Simulation summary

## bare Mo(110) slab, MoCl5 adsorbed on a full inhibitor layer of diethyl disulfide (bound by Et2S2 → 2 C2H5S*; 2.6 per nm²), less one molecule per cell,, supercell area of 1.54 nm²
r2SCAN+rVV10 results
remark: not checked against measurements; the inhibitors move aside, over an unknown barrier
non-dissociative adsorption energy (negative if bound): -6.76 eV